DFT results

We ran DD-PBE0 on HSE06 geometries on the point defect Mo_Si in 4H-carborundum (4H polytype, charge 0, spin 1, on the quasi-cubic site of Si, about C3v symmetry, nucleus: C with 4 Si at 1.88 to 1.89 Å, 4.35 Å from the atom with the most spin, mean of 6 alike) and found that its ¹³C Fermi contact term a is 1.55 MHz, its dipolar part of the ¹³C hyperfine interaction, (A∥ − A_iso)/2 is 0.32 MHz and its Voronoi atomic spin population ρ is 0.004 electrons.
We ran r2SCAN on HSE06 geometries on Sn on C's site next to a vacancy of C in C in Fd-3m (charge 0, spin 1, about D3d symmetry, nucleus: C with 4 C at 1.51 to 1.55 Å, 1.51 Å from the atom with the most spin, mean of 6 alike) (remark: in a test radical the isotropic part was over 25% off the all-electron value) and found that its ¹³C Fermi contact term a is -4.87 MHz and its dipolar part of the ¹³C hyperfine interaction, (A∥ − A_iso)/2 is 0.44 MHz.